Simulation summary

Q: What does r2SCAN+rVV10 give for Mg substituting for Ag in AgBi2O3F (P21/m) (1 in 4)?
A: The substitution energy is -2.85 eV.

Task: estimate the DFT-r2SCAN result for a Mg_Bi center in triclinic AsBiCoO5 (P-1, triclinic) (1 in 4).
Answer: substitution energy -2.40 eV

Task: estimate the DFT-r2SCAN result for an As_P center in tetragonal GaP (P4_2/mnm, tetragonal) (1 in 16).
Answer: substitution energy 0.16 eV

Task: estimate the DFT-HSE06 result for a Ge_Al center (next to 1 As and 3 Sb) in orthorhombic Al3AsInSb3 (Amm2, orthorhombic) (1 in 12) (remark: doubtful: it includes the strain energy of another functional's geometry).
Answer: substitution energy 1.62 eV

Q: What does N12 give for a Ga_In center in tetragonal HfInMg2 (P4/mmm, tetragonal) (1 in 8)?
A: The substitution energy is -0.31 eV.

Task: estimate the PET-OMAD-S (machine-learned potential) result for P substituting for S (site 1 of 2) in Cd5S3Se2 (Immm) (1 in 9).
Answer: substitution energy 1.89 eV

Task: estimate the GAM result for a Pb_Si center in orthorhombic AlLa2Si (Pmc2_1, orthorhombic) (1 in 8) (remark: doubtful: it includes the strain energy of another functional's geometry).
Answer: substitution energy 0.80 eV

Task: estimate the DFT-r2SCAN result for a Se_S center (site 4 of 7) in rhombohedral CdS7Zn6 (R3m, rhombohedral) (1 in 21).
Answer: substitution energy 0.33 eV

Task: estimate the PET-OMat-S (machine-learned potential) result for Ta substituting for Nb in NbWSi3C5 (P3m1) (1 in 4).
Answer: substitution energy -0.24 eV

Q: What does mBEEF give for a Si_B center in cubic AlB3N4 (P-43m, cubic) (1 in 12)?
A: The substitution energy is 2.93 eV.

Task: estimate the DFT-HSE06 result for an Ir_Al center in trigonal AlCo2Si2 (P-3m1, trigonal) (1 in 6).
Answer: substitution energy 2.36 eV

Q: What does DFT-PBEsol give for an Y_Hf center in monoclinic C2HfNb2 (C2/m, monoclinic) (1 in 7)?
A: The substitution energy is 1.09 eV.

Q: What does r2SCAN+rVV10+SOC give for Zr substituting for Ta in TaNb5As2P4 (P1) (1 in 4) (remark: doubtful: it includes the strain energy of another functional's geometry)?
A: The substitution energy is -0.58 eV.

Task: estimate the r2SCAN+D3(BJ)-ATM result for Sb substituting for Re in SrReO3 (C2/m) (1 in 6).
Answer: substitution energy 2.18 eV

Task: estimate the DFT-r2SCAN result for a Mg_Li center in tetragonal CsHgLiSe2 (I-4m2, tetragonal) (1 in 5).
Answer: substitution energy 0.71 eV

Task: estimate the DFT-r2SCAN result for an Al_Ge center in stannite CoCu2GeS4 (1 in 4) (remark: not the ground state).
Answer: substitution energy -1.97 eV

Q: What does SevenNet-l3i5+D3(BJ) (machine-learned potential) give for a N_O center (next to 2 Te) in orthorhombic CaO4Te (Pbcn, orthorhombic) (1 in 32)?
A: The substitution energy is 4.20 eV.

Task: estimate the r2SCAN+D3(BJ)-ATM result for a Hf_Nb center in monoclinic N3NbSr2 (C2/c, monoclinic) (1 in 4).
Answer: substitution energy 1.23 eV

Q: What does DFT (LDA) give for Ga substituting for Si (site 2 of 2) in SnSiGe2 (P-4m2) (1 in 6)?
A: The substitution energy is -0.07 eV.

Task: estimate the DFT-HSE06 result for a Si_P center in triclinic Al3As4In2P (P1, triclinic) (1 in 4) (remark: doubtful: it includes the strain energy of another functional's geometry).
Answer: substitution energy 2.58 eV

Q: What does PET-MAD-S 1.6 (machine-learned potential) give for a Nb_Sc center in rhombohedral Al3MoSc2 (R-3m, rhombohedral) (1 in 16)?
A: The substitution energy is 0.59 eV.

Q: What does vdW-DF2 give for a Cl_P center in tetragonal PPd5Zn (P4/mmm, tetragonal) (1 in 4) (remark: doubtful: it includes the strain energy of another functional's geometry)?
A: The substitution energy is 1.95 eV.

Q: What does r2SCAN+SOC give for a Si_C center (site 3 of 3) in rhombohedral C3NbTaW2 (R3m, rhombohedral) (1 in 12) (remark: doubtful: it includes the strain energy of another functional's geometry)?
A: The substitution energy is 3.14 eV.

Q: What does DFT (LDA) give for P substituting for C (4-fold site) in SnSi7C2Ge6 (Cm) (1 in 6) (remark: doubtful: it includes the strain energy of another functional's geometry)?
A: The substitution energy is -1.35 eV.

Task: estimate the PET-OMat-S (machine-learned potential) result for Si substituting for Mg in rock-salt MgSe (Fm-3m) (1 in 27).
Answer: substitution energy 2.85 eV

Q: What does PET-OMat-S (machine-learned potential) give for Pb substituting for In (site 5 of 6) in In6PAs2Sb3 (P1) (1 in 12)?
A: The substitution energy is 0.73 eV.

Task: estimate the r2SCAN+SOC result for a Ta_Sc center in tetragonal Al2Ni2Sc (P4/nmm, tetragonal) (1 in 8) (remark: doubtful: it includes the strain energy of another functional's geometry).
Answer: substitution energy 1.56 eV

Task: estimate the GAM result for a Sn_Hf center in orthorhombic HfN2Zr3 (Cmmm, orthorhombic) (1 in 4).
Answer: substitution energy 2.46 eV

Q: What does DFT-PBEsol give for Ag substituting for Ta in Ta2VO6 (P42/mnm) (1 in 8) (remark: not the ground state)?
A: The substitution energy is 4.67 eV.

Task: estimate the optB86b-vdW result for an Ag_Cu center in rhombohedral AlCu2PtSc4 (R-3m, rhombohedral) (1 in 8) (remark: doubtful: it includes the strain energy of another functional's geometry).
Answer: substitution energy 0.01 eV

Q: What does DFT-r2SCAN give for a Cu_Ag center (site 2 of 2) in monoclinic Ag3O8PdSc3 (C2/m, monoclinic) (1 in 6)?
A: The substitution energy is -0.23 eV.

Q: What does vdW-DF-cx give for Bi substituting for Mo (3-fold site) in HfMoCN (P31m) (1 in 9) (remark: doubtful: it includes the strain energy of another functional's geometry)?
A: The substitution energy is 2.31 eV.